Formula	Space group	Case	Theory	Remark	Result
amorphous SiO2 film surface with an areal OH density of 4.1/nm²	-	reaction [C2H3O2]* + Ru(dmbd)(CO)3 → [C2H3O2]Ru(dmbd)(CO)2* + CO (Ru(dmbd)(CO)3 = tricarbonyl(2,3-dimethylbutadiene)ruthenium) at a full inhibitor layer of acetic acid (bound by AcOH + OH* → C2H3O2* + H2O; 3.4 per nm²), 1.45 nm² cell, gas at 10 Pa	transition-state theory on rev-vdW-DF2//r2SCAN+rVV10	not checked against measurements; an unconfirmed saddle; one patch of a glass that a learned potential made; the slab has a lower form; with estimated vibrations	lg(r_net / s⁻¹) per site, competing pathways excluded, T = 150 °C -13.3; lg(r_net / s⁻¹) per site, competing pathways excluded, T = 250 °C -10.8; lg(r_net / s⁻¹) per site, competing pathways excluded, T = 350 °C -9.2
clean TiN(100)	-	N atom (bonded to 2 C and Zr, and to Ti of the surface; N-C 1.46 to 1.47 Å, N-Zr 2.33 Å, N-surface Ti 2.26 Å; one of 2 alike) of intact adsorbed ZrCp(NMe2)3, coverage 0.86 per nm²	r2SCAN on r2SCAN+rVV10 geometries	-	ground-state q_Bader(N) -1.29 e
bare alpha-Al2O3 (0001)	-	Cl atom (bonded to Al of the surface) of reacted Si2Cl6 (split into Cl5Si2 (on Al and O) and Cl (on Al)), coverage 0.73 per nm²	r2SCAN ΔSCF on r2SCAN+rVV10 geometries	not checked against measurements; other products may be lower	Cl 2p3/2 core-electron binding energy shift (ΔCEBE) relative to Cl bound to Si in an isolated Si2Cl6 molecule -2.83 eV; Cl 2p3/2 BE shift, initial-state part (reference: Cl bonded to Si in gas-phase Si2Cl6) -1.84 eV; final-state contribution to the Cl 2p3/2 core-level shift relative to Cl bonded to Si in gas-phase Si2Cl6 -0.99 eV
the gas-phase dissociative electron attachment e⁻ + InMe2(CH2tBu) → InMe2⁻ + CH2tBu	-	-	r2SCAN-D4//ωB97X-D3(BJ)	not checked against measurements	thermodynamic threshold energy at 0 K 1.14 eV
amorphous gallium zinc oxide (5:1 Ga:Zn) with one O replaced by N	-	at an O site originally bonded to Ga at 1.83 Å, Ga at 1.86 Å, Ga at 1.93 Å	HSE06 (relaxed in HSE06)	a learned potential made the glass; not checked against measurements, and a related check on crystals missed; one site in one model; includes a lasting rearrangement of the glass	energy of reaction of ½N2 with the oxygen vacancy of charge 0 to give a filled site of charge -1 (Fermi level at the bottom of the conduction band, negative if energetically favourable) -1.10 eV; energy of reaction of ½N2 with the oxygen vacancy of charge +2 to give a filled site of charge -1 (Fermi level at the bottom of the conduction band, negative if energetically favourable) -3.36 eV
bare Cu(111)	-	reaction imidazole → N2C3H3* + H* (by N-H scission), 0.88 nm² cell	r2SCAN+rVV10	not checked against measurements	reaction energy from the separated reactants to the adsorbed products, with the surface annealed -0.72 eV
Ge-doped GaN (P63mc, 2.78% of Ga sites substituted, 1.2×10²¹ cm⁻³)	-	periodic array of neutral dopants, at the undoped r2SCAN lattice, no spin-orbit coupling	r2SCAN	the same calculation in HSE06 missed its lab check	Drude effective mass in the c direction of the dopant-free host with the same number of electrons in rigid bands 0.429 mₑ; optical effective mass normal to c of the undoped host at the same electron density in the rigid-band approximation 0.482 mₑ
beta-Ga2O3	C2/m	lithium–fluorine complex (Li_{Ga}–F_{O}), in its lowest form at each charge	r2SCAN	the supercell may bias an open shell's anisotropy; not checked against measurements	rate of change of the formation energy with equibiaxial tensile strain in (001), charge +1, Fermi level at the top of the valence band -105 meV/%; slope of defect formation energy vs. tensile strain, uniaxial stress along [100], charge +1, Fermi level at the valence band edge -62 meV/%